formula	symmetry	system	theory	remark	result
rhombohedral ScFe$_6$Ge$_4$	R$\bar{3}$m, No. 166	-	vdW-DF2	not the ground state; doubtful: it includes the strain energy of another functional's geometry	formation energy per atom -0.04 eV/atom
rhombohedral FrRuF$_6$	R$\bar{3}$m, No. 166	neutral interstitial Cu (Cu$_\text{i}$), 24-site supercell	PBEsol	-	total spin moment per cell 8 μ_B; highest spin moment of any atom 1.681 μ_B
ZrSnO4	C2/c	(010) surface, 10.6 Å film	HISS	-	VBM depth below vacuum 9.55 eV
Ta2VC2	-	(11-20) film, about 9 Å thick (on the ordered crystal's own axes), with Ti for the outermost Ta	r2SCAN	-	work function Φ 3.25 eV